La2Mn4RhB4 (Fmmm)
functional: r2SCAN
magnetization M: 0.7 μB per atom

LuVO3 (Pnma), (100) surface, 8.3 Å thick layer
functional: HSEsol
magnetization M: 0.4 μB per atom

Mn3PtS8 (R-3m), 2D sheet, 1 ML
functional: rVV10
magnetization M: 0.8 μB per atom

GdAl2Si2 (P-3m1), (11-20) surface, 4.2 Å film
functional: EV93
magnetization M: 1.4 μB per atom